First-principles data

[GGA-PBEsol] ordered In0.5Ga0.5S in R3m, free-standing 2D crystal, thickness 1 layer (remark: doubtful): electron affinity χ = 4.6 eV
[MACE-MPA-0 (machine-learned potential)] (001)-oriented ordered W0.5Mo0.5 surface in P21/m, t_film = 20.7 Å: surface energy σ = 3.2 J/m²
[GGA-PBE] clinobisvanite (BiVO4): average bond length from V to its 6 closest atoms = 1.903 angstrom
[SevenNet-l3i5+D3(BJ) (machine-learned potential)] Ga6TeSe5 in Cm, free-standing 2D crystal, thickness 1 layer: E_form = -0.5 eV per atom